Calculated properties

formula; system; theory; remark; electron-impact ionisation rate coefficient for Maxwellian electrons at kT = 2 eV [m³/s]; electron-impact ionisation rate coefficient for Maxwellian electrons at kT = 3 eV [m³/s]; electron-impact ionisation rate coefficient for Maxwellian electrons at kT = 5 eV [m³/s]; electron-impact ionisation rate coefficient for Maxwellian electrons at kT = 10 eV [m³/s]
gaseous SnMeI2; name: diiodo(methyl)tin; binary-encounter-Bethe (BEB) theory on Hartree-Fock orbitals with an ωB97M-V threshold; not checked against measurements; 1e-15; 6.9e-15; 3.7e-14; 1.6e-13
gaseous CrO; name: chromium monoxide; binary-encounter-Bethe (BEB) theory on Hartree-Fock orbitals with an ωB97M-V threshold; "not checked against measurements; Hartree-Fock's electronic state may differ from DFT's"; 3.3e-16; 1.8e-15; 8.8e-15; 3.7e-14
gaseous MoF4(OH); name: tetrafluoro(hydroxo)molybdenum; binary-encounter-Bethe (BEB) theory on Hartree-Fock orbitals with an ωB97M-V threshold; "not checked against measurements; Hartree-Fock's electronic state may differ from DFT's"; 3.4e-17; 3.7e-16; 3.9e-15; 3.2e-14
gaseous Rh(iPr-amd); name: (N,N'-diisopropylacetamidinato)rhodium; binary-encounter-Bethe (BEB) theory on Hartree-Fock orbitals with an ωB97M-V threshold; "not checked against measurements; Hartree-Fock's electronic state may differ from DFT's; a ground state's spin is unsure; spin-contaminated"; 1.4e-15; 8.1e-15; 4.5e-14; 2.2e-13
gaseous GeCl3(OH); name: trichloro(hydroxy)germane; binary-encounter-Bethe (BEB) theory on Hartree-Fock orbitals with an ωB97M-V threshold; not checked against measurements; 1.2e-16; 1.5e-15; 1.3e-14; 7.9e-14
gaseous SnMe2(vinyl); name: dimethyl(vinyl)tin; binary-encounter-Bethe (BEB) theory on Hartree-Fock orbitals with an ωB97M-V threshold; not checked against measurements; 8.9e-16; 5.1e-15; 2.6e-14; 1.2e-13
gaseous Mo(NtBu)Br2; name: dibromo(tert-butylimido)molybdenum; binary-encounter-Bethe (BEB) theory on Hartree-Fock orbitals with an ωB97M-V threshold; "not checked against measurements; Hartree-Fock's electronic state may differ from DFT's"; 6.4e-16; 5.1e-15; 3.3e-14; 1.7e-13
gaseous MoCl3(OtBu); name: (tert-butoxo)trichloromolybdenum; binary-encounter-Bethe (BEB) theory on Hartree-Fock orbitals with an ωB97M-V threshold; "not checked against measurements; Hartree-Fock's electronic state may differ from DFT's"; 3.5e-16; 3.2e-15; 2.5e-14; 1.5e-13
gaseous Si(GeH3)F3; name: trifluoro(germyl)silane; binary-encounter-Bethe (BEB) theory on Hartree-Fock orbitals with an ωB97M-V threshold; not checked against measurements; 8.3e-17; 9.2e-16; 7.6e-15; 4.8e-14
gaseous Fe(dmbd); name: (2,3-dimethylbutadiene)iron; binary-encounter-Bethe (BEB) theory on Hartree-Fock orbitals with an ωB97M-V threshold; "not checked against measurements; its ionization threshold is unsure; Hartree-Fock's electronic state may differ from DFT's"; 1.6e-15; 7.5e-15; 3.3e-14; 1.4e-13
gaseous SiH3(NHMe); name: (methylamino)silane; binary-encounter-Bethe (BEB) theory on Hartree-Fock orbitals with an ωB97M-V threshold; not checked against measurements; 2.5e-16; 1.9e-15; 1.2e-14; 6.5e-14
gaseous GaMe2(nBu); name: butyldimethylgallium; binary-encounter-Bethe (BEB) theory on Hartree-Fock orbitals with an ωB97M-V threshold; not checked against measurements; 4.4e-16; 3.6e-15; 2.4e-14; 1.3e-13
gaseous ZnH(NHtBu); name: (tert-butylamido)hydridozinc; binary-encounter-Bethe (BEB) theory on Hartree-Fock orbitals with an ωB97M-V threshold; not checked against measurements; 4.9e-16; 3.4e-15; 2.1e-14; 1.1e-13
gaseous SiH3(NHtBu); name: (tert-butylamino)silane; binary-encounter-Bethe (BEB) theory on Hartree-Fock orbitals with an ωB97M-V threshold; not checked against measurements; 3.5e-16; 2.8e-15; 2e-14; 1.1e-13
gaseous RuCpH; name: (cyclopentadienyl)hydridoruthenium; binary-encounter-Bethe (BEB) theory on Hartree-Fock orbitals with an ωB97M-V threshold; "not checked against measurements; Hartree-Fock's electronic state may differ from DFT's"; 1e-15; 5.8e-15; 3e-14; 1.3e-13
gaseous PbH; name: lead monohydride; binary-encounter-Bethe (BEB) theory on Hartree-Fock orbitals with an ωB97M-V threshold; "not checked against measurements; too low, as an outer core shell is left out"; 1e-15; 4.9e-15; 2e-14; 6.6e-14
gaseous AlMe3(NMe3); name: trimethyl(trimethylamine)aluminium; binary-encounter-Bethe (BEB) theory on Hartree-Fock orbitals with an ωB97M-V threshold; not checked against measurements; 6.9e-16; 5e-15; 3.1e-14; 1.6e-13
gaseous Hf(MeCp)2(OMe); name: methoxobis(methylcyclopentadienyl)hafnium; binary-encounter-Bethe (BEB) theory on Hartree-Fock orbitals with an ωB97M-V threshold; "not checked against measurements; Hartree-Fock's electronic state may differ from DFT's"; 3e-15; 1.4e-14; 6.3e-14; 2.7e-13
gaseous CuF2; name: copper difluoride; binary-encounter-Bethe (BEB) theory on Hartree-Fock orbitals with an ωB97M-V threshold; "not checked against measurements; Hartree-Fock's electronic state may differ from DFT's"; 1.9e-17; 2.7e-16; 2.8e-15; 2.1e-14
gaseous B(CH2tBu)Cl2; name: dichloro(neopentyl)borane; binary-encounter-Bethe (BEB) theory on Hartree-Fock orbitals with an ωB97M-V threshold; not checked against measurements; 2.4e-16; 2.6e-15; 2.1e-14; 1.3e-13
gaseous Ru(CO)(CNMe); name: carbonyl(methyl isocyanide)ruthenium; binary-encounter-Bethe (BEB) theory on Hartree-Fock orbitals with an ωB97M-V threshold; "not checked against measurements; Hartree-Fock's electronic state may differ from DFT's; a ground state's spin is unsure"; 1.4e-15; 6.8e-15; 3.1e-14; 1.3e-13
gaseous Rh(O2CH)3; name: tris(formato)rhodium; binary-encounter-Bethe (BEB) theory on Hartree-Fock orbitals with an ωB97M-V threshold; "not checked against measurements; its ionization threshold is unsure; Hartree-Fock's electronic state may differ from DFT's"; 1.4e-16; 1.4e-15; 1.2e-14; 8.3e-14
gaseous GaH3(NMe3); name: trihydrido(trimethylamine)gallium; binary-encounter-Bethe (BEB) theory on Hartree-Fock orbitals with an ωB97M-V threshold; not checked against measurements; 3.9e-16; 3e-15; 1.9e-14; 9.8e-14
gaseous Ga(GeH3)Cl2; name: dichloro(germyl)gallium; binary-encounter-Bethe (BEB) theory on Hartree-Fock orbitals with an ωB97M-V threshold; not checked against measurements; 2.4e-16; 2.4e-15; 1.7e-14; 9.4e-14